Calculated properties

Na2SnGeCl6 (space group R3), on the lattice of Na2SnGeBr6; DFT-PBEsol; mean distance to the nearest neighbour 2.549 Å; mean distance from the Cl site to its 4 nearest neighbours 2.901 Å